With harmonic transition-state theory on rev-vdW-DF2, we obtain for the elementary step C2H5* + * → CH3* + CH2* on Mo(111) (remark: this method missed its lab check on barriers) a decadic logarithm of the forward rate coefficient in s⁻¹ at 200 °C of 2.3, a decadic logarithm of the forward rate coefficient in s⁻¹ at 300 °C of 4.2, a decadic logarithm of the forward rate coefficient in s⁻¹ at 400 °C of 5.6 and a log10 of the reverse reaction rate per site in s⁻¹ at unit coverages and 300 °C of 2.2.
Calculations on an ordered monolayer of the sulfonic acid C12H26O3S (R-SO3H → RSO3* + ½ H2, R = dodecyl) on bare Cu(100) substrate (5.26 molecules per nm², 2 per cell) with rev-vdW-DF2 (remark: this kind of calculation missed its lab check; such tilts were far too large) yield an average tail tilt angle from the surface normal of 27.5 °.
Calculations on *CH3CH2CH2 → *CH3CHCH2 + *H over Ru(10-15) with rev-vdW-DF2 yield a transition-state C–H bond length for the bond being broken of 1.44 Å, an imaginary frequency of the transition state (magnitude, rigid slab) of 695 1/cm, a net QTAIM charge on the adsorbate in the transition state of -0.22 e and an E_ZPE(TS) − E_ZPE(IS) of -0.09 eV.
Calculations on t-phase (P42/nmc) Hf0.5Zr0.5O2 with Si dopants on 6.25% of cation sites and non-charge-compensating vacancies on 3.12% of O sites (stress-free, one quasi-random Hf15Zr15Si2O62 cell) with PBEsol (remark: not checked against measurements; the tetragonal cell is distorted, and is tetragonal only on average) yield a shortest edge length of the pseudo-cubic unit cell of 5.044 Å, an intermediate edge length of the pseudocubic cell of 5.054 Å and a long-axis lattice parameter of the pseudocubic cell of 5.172 Å.
With r2SCAN, we obtain for an O atom (bonded to 2 In, 1 Ga and 1 Zn; 2.98 Å from the defect) at interstitial H (charge -1; as a hydroxyl; nearest metals Ga at 2.3 Å, In at 2.6 Å, In at 2.7 Å, Ga at 2.7 Å and In at 2.9 Å) in a-In–Ga–Zn–O with cation ratio In:Ga:Zn = 2:2:1 (remark: such values missed their lab check; a learned potential made the glass; the structure isn't a minimum in HSE06; metals trap two of the electrons, and in HSE06 such forms are almost never as stable as charge +1) an electric quadrupole coupling constant C_Q of the O-17 nucleus of -2.00 MHz and an EFG asymmetry parameter η of 0.62.
With ωB97M-V/SMD//B3LYP-D4, we obtain for the second transition state in the aqueous oxidation of the Si-H bond of Si(GeH3)(SiH3)(OH)-H (a cluster model of SiGe) by H2O2 (3 further explicit waters, etchant at 1 mol/L, multistep oxidation; at this point: H-O forms, Si-H breaks, O-O breaks and H transfer) a Wiberg bond order between the central Si and the leaving H of 0.57, an intrinsic atomic orbital (IAO) charge on the Si center of 0.89 e and a charge of the departing H atom in the intrinsic atomic orbital basis of -0.19 e.
With ωB97M-V//ωB97X-D3(BJ), we obtain for the gas-phase dissociative ionization e⁻ + Ru(MeCp)(dmpd) → Ru(MeCp)⁺ + dmpd + 2 e⁻ (dmpd: 2,4-dimethylpentadienyl) (remark: not checked against measurements) a 0 K thermochemical limit for the reaction of 10.68 eV.
With r2SCAN, we obtain for the (111) surface of metallic silver (Ag) (Fm-3m, No. 225) (16.6 Å slab, relaxed in the 1×1 cell, cut between atomic planes 2.37 Å apart) an E_vac − EF of 4.38 eV. As measured, the (111) surface of Ag (Fm-3m) has a work function of 4.5 eV (single crystal, (111) face, 298 K, UPS secondary electron cutoff).
Calculations on an inhibitor layer of trimethoxy(phenyl)silane (bound by SiPh(OMe)3 + H* → SiC8H11O2* + CH4O) on methylated amorphous SiO2 (a model of SiOCH), with 2.8 Si-CH3 and 1.4 OH per nm² (1.45 nm² cell) with optB88-vdW//r2SCAN+rVV10 (remark: r2SCAN+rVV10 missed its lab check on layers' densities and losses; another form might fill its gaps; one patch of a glass that a learned potential made; the slab may have a lower form; this layer may not form) yield a stepwise reaction energy per added molecule for a coverage increase from 0 to 0.7 molecules/nm² of -0.93 eV and a stepwise reaction energy per added molecule for a coverage increase from 0.7 to 1.4 molecules/nm² of 0.25 eV.
Calculations on a free-standing 0.72 nm thick (100) film of NiAl (Pm-3m) (5 atomic layers, both faces Al-terminated, with 6.1 H atoms/nm² adsorbed in an ordered layer on the top face, 300 K, current along [011]) with r2SCAN (remark: not checked against measurements) yield a ballistic conductance per unit width for a Fermi level shift of -0.2 eV of 7.82 G₀/nm, a ballistic conductance per unit width for a Fermi level shift of -0.1 eV of 7.58 G₀/nm, a ballistic conductance per unit width for a Fermi level shift of +0.1 eV of 8.47 G₀/nm and a ballistic conductance per unit width for a Fermi level shift of +0.2 eV of 8.57 G₀/nm.
Calculations on an isolated pair of neutral Kr and Te atoms (lowest electronic state found, relative to the separate atoms) with scalar-relativistic r2SCAN (remark: not checked against measurements) yield an interaction potential at an internuclear distance of 0.7 Å of 948.0 eV, an interaction potential at an internuclear distance of 0.8 Å of 577.7 eV, an interaction potential at an internuclear distance of 0.9 Å of 361.4 eV, an interaction potential at an internuclear distance of 1 Å of 235.5 eV, an interaction potential at an internuclear distance of 1.1 Å of 158.7 eV and an interaction potential at an internuclear distance of 1.2 Å of 109.0 eV.
With LAK on r2SCAN geometries, we obtain for a Ga atom (bonded to 4 O; 3.69 Å from the defect) at an O vacancy holding one H (charge -1; as H on metal; the missing O was bonded to 1 In, 1 Ga and 1 Zn; nearest metals Ga at 2.0 Å, In at 2.1 Å, Zn at 2.4 Å, In at 3.2 Å and Zn at 3.5 Å) in a-In–Ga–Zn–O with cation ratio In:Ga:Zn = 1:1:4 (remark: such values missed their lab check; a learned potential made the glass; it may ionize in a larger cell; metals trap two of the electrons, and in HSE06 such forms are almost never as stable as charge +1) a ⁷¹Ga C_Q of 11.1 MHz.